Formula; Space group; Case; Theory; Remark; ΔE_sub [eV]
CuAsO4; I-4; Ag at the Cu position, on 1 of 4 sublattice sites; r2SCAN+D3(BJ)-ATM; -; 1.22
ZrNbV4; F-43m; Hf substituting for Zr, 1 in 4; mBEEF; doubtful: the pseudopotential, basis or grid may have caused an error; -0.16
intermetallic HfCuSn; P6_3mc; Ti at the Hf position, on 1 of 12 sublattice sites; DFT-r2SCAN; -; 0.18
molybdenum vanadium tin sulfide (Mo2VSnS8); P3m1; In at the Mo position (site 1 of 2), on 1 of 6 sublattice sites; r2SCAN+rVV10; -; 3.94